the oxygen monovacancy in the near-interface region of HfO$_{2}$/SiO$_{2}$ on (001) Si$_{0.75}$Ge$_{0.25}$ under Si-matched in-plane strain (0.3 Å into the Si0.75Ge0.25 from interface 1, the upper (001) face of Si0.75Ge0.25 against SiO2, total charge 0, reaction: Si-Si + HF → Si-F + H-Si) was studied in RPBE (remark: one path at one site in one model; not checked against measurements), where its energy change from the isolated neutral site and gaseous HF to the initial state equals 0.82 eV, its apparent activation energy relative to the separated neutral site and gas-phase HF equals 1.88 eV and its E$_{FS}$ relative to neutral site + HF(g) equals 0.30 eV.
gaseous AsI3⁻ (doublet, anion of: arsenic triiodide) was studied in ωB97X-D3(BJ), where its center-to-ligand d$_{min}$(As–I) equals 2.533 Å, its longest center-to-ligand As–I distance equals 2.761 Å, its smallest I–As–I bond angle equals 96 degrees and its largest ∠I–As–I equals 150 degrees.
Within RPBE, GaN in P6$_{3}$mc, #186 (WZ, [0001] tension, other σ$_{ij}$ = 0) (remark: the same calculation in r2SCAN missed its lab check) is found to have a theoretical tensile strength, taken at the first true-stress peak of 26.1 GPa.
The reaction GeH3* → GeH* + H2(g) (elimination from an adsorbed fragment; the group's H leaves with one of its own H atoms) at two bonded surface atoms (Ge-GeH3 and Ge-H) on H-covered Ge(110) surface, apart from the reacting sites (1.36 nm² surface cell) was studied in HSE06-D3(BJ)//r2SCAN+rVV10 (remark: not checked against measurements; the surface rearranged as it relaxed), where its overall reaction energy, products separated equals 1.55 eV, its E$_{rxn}$, adsorbed final state, no desorption equals 1.39 eV and its desorption energy of the gaseous product equals 0.16 eV.
a T-phase (P42/nmc) Hf$_{0.5}$Zr$_{0.5}$O$_{2}$ (110) film with 6 layers of metal ions and vacuum on both sides (indexed using lattice parameters 3.6, 3.6 and 5.2 Å, alternating planes of hafnium and zirconium, uptake of 1 HCl per 26 Å² cell on each face) was studied in PBEsol on r2SCAN+rVV10 geometries (remark: not checked against measurements; it may have no barrier to the lower form; only metastable), where its specific surface energy (mean of both faces, relative to the crystal and free HCl at 0 K) equals 0.80 J m-2, its ΔE vs. bulk m-phase (P21/c) and free HCl at 0 K equals 324.6 meV per cation and its ΔE$_{ads}$ per HCl vs. the bare slab (exothermic if negative) equals -1.741 eV.
Within ωB97X-D3(BJ), gaseous Co(OMe) (name: methoxocobalt) (remark: a ground state's spin is unsure) is found to have a Hirshfeld atomic charge of Co of 0.30 e, a total Hirshfeld charge of the OCH₃ ligand of -0.30 e, a Hirshfeld spin population on the Co atom of 1.89 and a Hirshfeld spin population on the methoxy ligand of 0.11.
Within ωB97M-V//ωB97X-D3(BJ), ReOCl⁺ → Cl⁺ + ReO in the gas phase (remark: not checked against measurements; a ground state's spin is unsure; lacks the spin-orbit correction) is found to have a fragmentation energy at 0 K of 8.75 eV.
An O atom (bonded to 1 H at 1.04 Å, 1 C at 1.53 Å and 1 Si at 1.79 Å; bonded to the added H; 0.3 Å into the amorphous SiO2 from the interface) at interstitial H (charge +1; 0.5 Å into the amorphous SiO2 from the interface) in a stack of SiO2 on 4H-SiC(1-100) was studied in HSE06 (remark: one small model of the interface), where its q$_{IAO}$(O) in the ground state equals -0.52 e.
the gas-phase dipolar dissociation e⁻ + SiH$_{2}$(AsH$_{3}$) → SiH$_{2}$⁻ + AsH$_{3}$⁺ + e⁻ was studied in CCSD(T)//ωB97X-D3(BJ) (remark: not checked against measurements), where its thermochemical onset at 0 K equals 9.36 eV.
Within r2SCAN+rVV10, a freestanding (01-12)-oriented α-Ga$_{2}$O$_{3}$ (corundum structure, R-3c) film 4 cation layers thick (orientation given in the axes of a 5.0 × 5.0 × 13.4 Å cell, both faces clean) (remark: this method missed its lab check) is found to have a cation layer 1–2 spacing change vs. bulk (layer 1 at surface, avg. of both sides) of -12.1 % and a cation layer 2–3 spacing change vs. bulk (layer 1 at surface, avg. of both sides) of 6.2 %.
Within RPBE//rev-vdW-DF2, the reaction Ti(N(CH3)2)Cl* → TiCl* + N(CH3)2* on Si-terminated C54-TiSi2(111) (remark: the top lies below the separated reactants or products) is found to have an E$_{TS}$ − E$_{IS}$, with the adsorbed reactant as initial state of 0.02 eV.
the gas-phase dissociative electron attachment e⁻ + PH2Cl → PH2⁻ + Cl was studied in CCSD(T)//ωB97X-D3(BJ) (remark: not checked against measurements), where its thermochemical onset at 0 K equals 2.03 eV.
Mg2Ir5B2As in P4/mbm (r2SCAN structure) was studied in PBEsol, where its mean Fermi velocity v$_{F}$ equals 6.08 ×10⁵ m/s.
Within PBEsol, P on Al's site in Al in Fm-3m (remark: not checked against measurements) is found to have a formation energy relative to the most stable P site of 0.00 eV.
An O atom (bonded to 3 In and 1 Zn at 1.99 to 2.27 Å) in amorphous phase of In-Ga-Zn-O with 5:1:3 cation stoichiometry (defect-free, melt-quenched sample 1) was studied in HSE06 on r2SCAN geometries (remark: such values missed their lab check; a learned potential made the glass), where its nuclear quadrupole coupling constant C_Q of ¹⁷O equals -2.49 MHz.
Within r2SCAN+rVV10, single-layer PtSe$_{2}$ stacked on polar single-layer CuInP$_{2}$Se$_{6}$ ((√3×√3)R30° on (1×1), polar layer strained to fit, with PtSe$_{2}$ on its Cu-bearing face and its dipole pointing toward that face) (remark: not checked against measurements) is found to have a valence band offset (PtSe$_{2}$ VBM minus polar-layer VBM) of -0.103 eV, a PtSe$_{2}$ VBM vs. vacuum below the polar layer of -6.072 eV, a ΔE$_{C}$ (PtSe$_{2}$ − polar layer) of -0.086 eV and a conduction band minimum of PtSe$_{2}$ relative to the vacuum level below the polar layer of -4.512 eV.
the reaction Mo(HN(CH3)2)(N(CH3)2)3(NH)* → Mo(N(CH3)2)3(NH)* + HN(CH3)2* on Mo/N-terminated β-Mo2N(001) was studied in optB88-vdW//rev-vdW-DF2 (remark: this method puts whole depositions too far uphill), where its surface reaction energy ΔE, each adsorbate in its own cell equals -1.05 eV.
Within HSE06, a tungsten interstitial in α-AlF$_{3}$ in R-3c, #167 (remark: this charge state isn't settled) is found to have a nearest-neighbor W-F distance (charge state +5) of 1.93 Å, a nearest-neighbor W-F distance (charge state +4) of 1.97 Å, a nearest-neighbor W-F distance (charge state +3) of 2.05 Å, a nearest-neighbor W-F distance (charge state +2) of 2.03 Å, a nearest-neighbor W-F distance (charge state +1) of 2.10 Å and a nearest-neighbor W-F distance (charge state 0) of 2.01 Å.
polar orthorhombic (Pca21) ZrO2 with Ti on 6.25% of the cation sites (clamped to the polar phase's (111) plane at +1% biaxial strain, in its own lowest orientation, one quasi-random Zr30Ti2O64 cell) was studied in r2SCAN (remark: not checked against measurements), where its total energy relative to the ferroelectric orthorhombic (Pca2_1) film equals 0.0 meV per formula unit.
the gas-phase oxidative addition RhCl(CO) + H2O → RhH(OH)Cl(CO) was studied in ωB97X-D3(BJ), where its Hirshfeld stockholder charge of the first reactant's rhodium atom equals 0.40 e, its length of the reacting O–H bond in the second reactant equals 0.96 Å, its MBO of the reacting O–H bond in reactant 2 equals 1.00 and its Hirshfeld partial charge on the O atom of the second reactant equals -0.33 e.
Within a collision-limit estimate on r2SCAN-D4//PBE0-D3(BJ), the gas-phase reaction La(nacnac)3 → La(nacnac)2 + nacnac (nacnac: N,N'-dimethyl-2,4-pentanediiminato) (remark: not checked against measurements; the functionals disagree widely) is found to have a log10 of an upper bound on the high-pressure rate constant in s⁻¹ at 200 °C of -23.0, a log10 of an upper bound on the high-pressure rate constant in s⁻¹ at 300 °C of -15.3 and a log10 of an upper bound on the high-pressure rate constant in s⁻¹ at 400 °C of -9.9.
Within HISS + one-dimensional multiphonon theory with HSE06 coupling, an oxygen interstitial in low quartz (SiO$_{2}$) (total magnetic moment 1 μB for q = +1 and 0 μB for q = 0, metastable configuration at q = +1) (remark: such values missed their lab check badly, and real capture can be far faster) is found to have a direct MPE hole capture cross section at room temperature (initial charge 0) of 7.4e-16 cm².
the gas-phase DI channel e⁻ + WSF$_{2}$ → 2e⁻ + WSF⁺ + F was studied in r2SCAN-D4//ωB97X-D3(BJ) (remark: not checked against measurements), where its thermochemical onset at 0 K equals 14.51 eV.
Within rev-vdW-DF2 with spin-orbit coupling, a parallel bilayer of ZrS2 on GaSe in AbbA BcA stacking (sites lettered from the bottom, anions in capitals, strained to a common lattice) (remark: not checked against measurements) is found to have a valence-band maximum (VBM) energy referenced to the upper vacuum level, at a fraction 0.14 of the path from Γ to K of -6.000 eV, a layer-resolved VBM weight (layer 1, numbered bottom to top) of 88 %, a layer-resolved VBM weight (layer 2, numbered bottom to top) of 12 %, an energy of the conduction band bottom at M with the top-side vacuum level set to zero of -5.426 eV, a layer 1 character of the conduction-band minimum (bottom layer = 1) of 1 % and a layer 2 character of the conduction-band minimum (bottom layer = 1) of 99 %.
an added nitrogen atom in amorphous W$_{2}$N (ensemble average over cells, no zero-point contribution) was studied in PBEsol on rescaled r2SCAN geometries (remark: not checked against measurements; the glass itself settled at a site, which makes this unsure; a learned potential made the glass), where its energy change per atom on dissolving from N$_{2}$ gas into the most stable site equals -1.68 eV.
wurtzite Al$_{0.75}$Sc$_{0.25}$N:Hf with 12.5% cation-site substitution and 4.17% of cation sites vacant for charge compensation (zero stress, one Al$_{28}$Sc$_{12}$Hf$_{6}$N$_{48}$ special quasirandom structure (SQS), single-domain) was studied in LDA (remark: the same calculation in r2SCAN+rVV10 missed its lab check), where its d33 equals 44.3 pm/V, its d31 equals -14.8 pm/V, its d15 equals -1.5 pm/V and its clamped-film piezoelectric coefficient d33,f along c equals 20.95 pm/V.
Within B3LYP-D4/C-PCM, the first intermediate in the aqueous cleavage of the Si-Si bond of Si(OSiH3)3-SiH3 (a cluster model of silicon under its native oxide) by water (3 further explicit waters, in pure water, associative path; at this point: adduct) is found to have a Si–Si(leaving group) distance of 2.350 Å.
wurtzite AlN:Zr with 18.8% cation-site substitution and 6.25% of cation sites vacant for charge compensation (zero stress, one Al$_{36}$Zr$_{9}$N$_{48}$ special quasirandom structure (SQS), single-domain) was studied in HSE06 (remark: not checked against measurements), where its e33 piezoelectric coefficient equals 1.98 C/m2, its e31 piezoelectric coefficient equals -0.51 C/m2, its e15 piezoelectric coefficient equals -0.28 C/m2 and its clamped-film piezoelectric coefficient e$_{31}$,f equals -1.42 C/m2.
the gas-phase ion-pair formation e⁻ + Fe(CO) → Fe⁻ + CO⁺ + e⁻ was studied in CCSD(T)//ωB97X-D3(BJ) (remark: not checked against measurements; a ground state's spin is unsure; the neutral has a lower form), where its thermochemical onset at 0 K equals 14.15 eV.
an isolated pair of neutral Sr and Rh atoms (lowest electronic state found, relative to the separate atoms) was studied in scalar-relativistic ωB97M-V (remark: not checked against measurements), where its interaction potential at an internuclear distance of 0.3 Å equals 10281.4 eV, its interaction potential at an internuclear distance of 0.35 Å equals 6964.4 eV, its interaction potential at an internuclear distance of 0.4 Å equals 4954.2 eV, its interaction potential at an internuclear distance of 0.45 Å equals 3483.8 eV, its interaction potential at an internuclear distance of 0.5 Å equals 2500.9 eV and its interaction potential at an internuclear distance of 0.6 Å equals 1401.2 eV.
the Co + Cs system (two neutral atoms in free space) (head-on impact, CM-frame energies, lowest electronic state obtained) was studied in scalar-relativistic PBE0 (remark: not checked against measurements), where its minimum approach distance at an energy of 1000 eV equals 0.628 Å and its minimum approach distance at an energy of 3000 eV equals 0.4516 Å.
Within HSE06, oxygen interstitial (O_i) in a-In-Ga-Zn-O with In:Ga:Zn = 3:1:2 (at a site where it rests at charge 0 as a peroxide ion, with O bonded to Ga at 1.86 Å, In at 2.27 Å, and O bonded to Zn at 2.02 Å, In at 2.32 Å, Fermi level at the conduction band minimum, against ½O2) (remark: a learned potential made the glass; not checked against measurements, and a related check on crystals missed; a single hole may be bound too weakly; one site in one model) is found to have a defect formation energy E^f[X^q] for q = -1 of 0.70 eV.